Simulation summary

Task: estimate the r2SCAN+rVV10 result for the band of the Si-H stretch of SiH bonded to three Si (2 modes per cell) at the reacting site after the step PH3(g) → PH2* + H* (at two bonded surface atoms (bare Ge and bare Ge)) on otherwise hydrogen-terminated Si(110) surface (cell covering 1.3 square nanometres) (remark: not checked against measurements; the product may have lower forms).
Answer: out-of-plane IR intensity per cell 18 km/mol

Task: estimate the r2SCAN+rVV10 result for the polar Pca2₁ phase of HfO<sub>2</sub> with 6.25 cat.% Tm and compensating vacancies on 1.56% of O sites (relaxed lattice parameters and positions (zero stress), one Hf<sub>30</sub>Tm<sub>2</sub>O<sub>63</sub> SQS, no configurational averaging).
Answer: CN_eff(Tm) 6.3, mean bond distance of Tm to its bonded neighbours 2.235 Å, CN_eff(Hf) 6.7, mean bond distance of Hf to its bonded neighbours 2.129 Å, CN_eff(O) 3.4 and mean bond distance of O to its bonded neighbours 2.132 Å